DFT results

Within r²SCAN, SrMg₅P₄ (#164) is found to have a mean atomic volume of 21 Å^3/atom. RbCO2N6 (P-1) was studied in r²SCAN, where its mass per unit volume equals 2.50 g/cm^3, its decomposition energy (negative if stable) equals 685 meV/atom and its atomisation energy per atom equals 4.28 eV atom⁻¹. Within r²SCAN, NdFe₁₂B₆ (#166) is found to have a mass per unit volume of 7.25 g/cm^3 and a total DOS at the Fermi energy of 0.58 per eV per atom. Within r²SCAN, a CsBiF₆(101̄0) slab (#148) is found to have a surface formation energy of 0.1 J/m^2. La2Pd7Al12 (P-6) was studied in r²SCAN, where its mass per unit volume equals 6.19 g/cm^3, its decomposition energy (negative if stable) equals 14 meV/atom, its atomisation energy per atom equals 4.61 eV atom⁻¹ and its total DOS at the Fermi energy equals 0.25 per eV per atom. Ta₄NbOs₃ (#47) was studied in r²SCAN, where its calculated energy band gap equals 0.0 eV. Within r²SCAN, a ZnAl₂Se₄(1 0 1) slab (#82) is found to have a surface formation energy of 0.6 J/m^2. Within PET-MAD, a MnCo₅Al₆(1 0 0) slab (#65) is found to have a non-dissociative NH₃ adsorption energy for structures optimised and evaluated with a machine-learning interatomic potential of -1.25 eV.